{"compound": "bare TiN(100)", "system": "reaction GaMe3 → GaMe2* + Me* (GaMe3 = trimethylgallium) at a full inhibitor layer of aniline (bound by aniline → C6H6N* + ½ H2; 4.5 per nm²), 1.78 nm² cell", "method": "optB88-vdW//r2SCAN+rVV10", "remark": "not checked against measurements; from a constrained structure, not a true saddle", "transition-state energy (relative to the separated reactants) [eV]": 1.83, "activation barrier (from the adsorbed state) [eV]": 2.37, "shift of the transition-state energy by the inhibitor (inhibited less uninhibited surface, each at its best site) [eV]": 1.89}
{"compound": "bare W(110)", "system": "reaction MoCl5 → MoCl4* + Cl* at a full inhibitor layer of (3-aminopropyl)triethoxysilane (bound by APTES → SiC7H18NO2* + C2H5O*; 1.3 per nm²), less one molecule per cell,, 1.48 nm² cell", "method": "optB88-vdW//r2SCAN+rVV10", "remark": "not checked against measurements", "transition-state energy (relative to the separated reactants) [eV]": -6.41, "shift of the transition-state energy by the inhibitor (inhibited less uninhibited surface, each at its best site) [eV]": -0.42}
{"compound": "amorphous SiO2 with 4.1 OH per 100 Å² of surface", "system": "reaction O-H* + Ru(tmm)(CO)3 → O-Ru(CO)3(tmm·H)* (Ru(tmm)(CO)3 = tricarbonyl(trimethylenemethane)ruthenium) at a full inhibitor layer of benzoic acid (bound by PhCOOH + OH* → C7H5O2* + H2O; 3.4 per nm²), 1.45 nm² cell", "method": "optB88-vdW//r2SCAN+rVV10", "remark": "not checked against measurements; from a constrained structure, not a true saddle; one patch of a glass that a learned potential made; other bonds change too; the slab has a lower form", "transition-state energy (relative to the separated reactants) [eV]": 2.32, "activation barrier (from the adsorbed state) [eV]": 3.11, "shift of the transition-state energy by the inhibitor (inhibited less uninhibited surface, each at its best site) [eV]": 2.42}
{"compound": "bare Cu(111)", "system": "reaction CoCp(CO)2 → Co(C5H5)(CO)* + CO* (CoCp(CO)2 = dicarbonyl(cyclopentadienyl)cobalt) at a full inhibitor layer of acetylacetone (enol) (bound by Hacac → C5H7O2* + ½ H2; 2.7 per nm²), 1.48 nm² cell", "method": "optB88-vdW//r2SCAN+rVV10", "remark": "not checked against measurements; a higher saddle may lie on the way; the inhibitors move aside, over an unknown barrier", "transition-state energy (relative to the separated reactants) [eV]": -0.16, "activation barrier (from the adsorbed state) [eV]": 0.34, "shift of the transition-state energy by the inhibitor (inhibited less uninhibited surface, each at its best site) [eV]": 0.48}
{"compound": "bare Ru(0001)", "system": "reaction CoCp2 → C10H9Co* + H* (by C-H scission; CoCp2 = bis(cyclopentadienyl)cobalt) at a full inhibitor layer of acetic acid (bound by AcOH → C2H3O2* + ½ H2; 7.6 per nm²), 1.57 nm² cell", "method": "rev-vdW-DF2//r2SCAN+rVV10", "remark": "not checked against measurements; from a constrained structure, not a true saddle; the inhibitors move aside, over an unknown barrier", "transition-state energy (relative to the separated reactants) [eV]": 5.31, "activation barrier (from the adsorbed state) [eV]": 5.61, "shift of the transition-state energy by the inhibitor (inhibited less uninhibited surface, each at its best site) [eV]": 6.75}
{"compound": "amorphous HfO2 with 6.7 OH per 100 Å² of surface", "system": "reaction O-H* + Hf(OiPr)4 → O-Hf(OiPr)3* + iPrOH (Hf(OiPr)4 = tetraisopropoxohafnium) at a full inhibitor layer of bis(dimethylamino)dimethylsilane (bound by SiMe2(NMe2)2 + H* → SiC4H12N* + C2H7N; 1.7 per nm²), less one molecule per cell,, 1.19 nm² cell", "method": "rev-vdW-DF2//r2SCAN+rVV10", "remark": "not checked against measurements; one patch of a glass that a learned potential made", "transition-state energy (relative to the separated reactants) [eV]": -1.17, "shift of the transition-state energy by the inhibitor (inhibited less uninhibited surface, each at its best site) [eV]": 0.96, "reaction energy (from the separated reactants to the adsorbed products) [eV]": -1.73, "reaction energy (from the separated reactants to the separated products) [eV]": -1.10}